First-principles data

Compound	Symmetry	Case	Functional	Result
KIrF6	R-3m	(11-20) surface, 7.6 Å film	DFT-PBEsol	largest atomic spin magnetic moment 0.980 Bohr magnetons
LaRh6Sn4	P-6m2	Ir substituting for Rh (12-fold site), 1 in 18	DFT-PBEsol	electronic DOS in a window of about ±0.4 eV centered on the Fermi energy 0.489 states/eV per atom
Ta5GaSi2	Fmmm	Sn substituting for Ga, 1 in 4	r2SCAN+SOC	electronic DOS in a window of about ±0.4 eV centered on the Fermi energy 0.265 states/eV per atom
monoclinic As3Mg2Ni10P	C2, monoclinic	-	PET-OMat-S (machine-learned potential)	incompressibility 137 GPa
CaTi2O4-type magnesium aluminium oxide	-	Ta incorporated on the Al sublattice, 1 in 12	DFT-PBEsol	net μ_spin per cell 2 Bohr magnetons; largest atomic spin magnetic moment 0.809 Bohr magnetons
orthorhombic AlAu2(1 0 0) surface	Pnma, orthorhombic	10.2 Å film	SOGGA	work function Φ 4.64 eV
Ta3NbO10	Cm	-	evGW@r2SCAN	calculated largest eigenvalue gap in the neighborhood of the Fermi level 3.752 eV; calculated HOMO-LUMO energy gap ΔEHL 3.752 eV
hexagonal Al5Ba5In	P-6m2, hexagonal	Sn incorporated on the Al sublattice (4-fold site), 1 in 15	DFT-PBEsol	electronic DOS in a window of about ±0.4 eV centered on the Fermi energy 0.652 states/eV per atom